According to rev-vdW-DF2, the ruthenium selenide RuSe4 (No. 12) (-1.5% biaxial strain in the (001) plane) has a computed bandgap of 0.00 eV.
According to HSE06, the Mo-Pt compound MoPt2 (No. 71) (+2% biaxial strain in the (010) plane, other dimensions held) has a computed bandgap of 0.00 eV.
At the RS-DDH level, the potassium vanadium chloride KVCl6 (No. 216) shows a computed bandgap of 2.76 eV.
At the evGW0@r2SCAN level, C2H2N2O (No. 62) (at 2 GPa) shows a computed bandgap of 7.36 eV.
According to evGW0@r2SCAN, B-Ta2O5 has a computed bandgap of 4.94 eV. When Ta2O5 (phase not stated) is measured, the band gap is 3.9 eV.
According to PBE0, HfZrSnS3Se3 (Cm) (on the lattice of HfZrTiS3Se3) has a computed bandgap of 1.51 eV.
At the HSE06 level, Mg4SSeTe2 (No. 115) shows a computed bandgap of 2.69 eV.
At the r²SCAN level, the lithium barium bismuth oxide LiBa4Bi3O12 (No. 229) (-1% uniaxial strain along [111]) (remark: doubtful: two programs disagree under PBEsol) shows a computed bandgap of 0.92 eV.